Computed values

the Ti-Ta-W compound TiTaW2 (F-43m) was studied in PET-OMAD-S (machine-learned potential), where its bulk modulus equals 209 GPa.
zinc lead oxide (ZnPb3O4) (Pmm2) was studied in rVV10, where its bulk modulus equals 29 GPa.
Au2HgGeS2Te2 (C2) was studied in r²SCAN, where its bulk modulus equals 19 GPa.
Within PBEsol, the Pt-Au-Cu-Zn compound PtAuCuZn (Pmmm) is found to have a bulk modulus of 189 GPa.
B4P2AsSb (P3m1) was studied in PET-OMat-S (machine-learned potential), where its bulk modulus equals 131 GPa.
Within PET-OMat-S (machine-learned potential), lanthanum platinum nickel nitride (La2PtNiN) (P4/mmm) is found to have a bulk modulus of 105 GPa.
Within PBEsol, the Pt-Cu-In compound Pt2CuIn (I4/mmm) is found to have a bulk modulus of 198 GPa.
Within SevenNet-0 (machine-learned potential), ordered MgS0.8Te0.2 (I-4m2) is found to have a bulk modulus of 45 GPa.
Within PBEsol, the Sr-Pt-Al compound SrPtAl3 (I4mm) is found to have a bulk modulus of 81 GPa.
Within PBEsol, Sr3Se2Te (P-3m1) is found to have a bulk modulus of 42 GPa.
InGa5Sb5As (P3m1) was studied in PBEsol, where its bulk modulus equals 51 GPa.
rubidium lead cadmium selenide (Rb2PbCd2Se4) (C2/m) was studied in PBEsol, where its bulk modulus equals 25 GPa.